Calculated properties

| Crystal | Symmetry | Theory | Remark | V/N [Å³/atom] |
|---|---|---|---|---|
| monoclinic HfMg3Mn2N6 | C2/m | SevenNet-l3i5 (machine-learned potential) | not the ground state | 10.0 |